Computed values

Crystal, Space group, System, Theory, Remark, Result
ZrSSe, No. 11, constrained to the SnSSe lattice, r2SCAN+D3(BJ), -, mean nearest-neighbour (NN) spacing 2.601 Å; average distance from the Zr site to its 6 nearest neighbors 2.630 Å
Al2PAs, No. 160, "biaxial ε∥ = -2.4%, (0001) plane", DFT-r2SCAN, -, E(ε) − E(0) 15.42 meV atom⁻¹; average in-plane stress (tensile positive) -4.826 GPa
Cd6ZnS7, I-4m2, -, PET-OMat-S+D3(BJ) (machine-learned potential), without LO-TO splitting, highest-frequency Γ mode without LO–TO splitting 297 cm-1
VW4Si10, No. 139, 2 GPa, DFT-PBE, -, ΔV/V -0.950 %
SnPtTe4, -, 2D sheet, DFT-PBE, -, E_vac − E_CBM 4.1 eV
WMo, Cmmm, +1% biaxial strain in the (001) plane, DFT-PBEsol, "doubtful: the k-mesh, or the interpolation on it, may be too coarse", DOS within ~0.2 eV of EF 0.542 states/eV per atom
Sr3HfMn2O9, No. 123, -, DFT-PBEsol, not the ground state, net spin moment 0.4 μ_B/atom
TaW, Cmmm, +2.4% biaxial strain in the (001) plane, DFT-PBEsol, -, wavenumber of the lowest-lying optical phonon at the Brillouin zone centre (negative if imaginary) 146.3 cm-1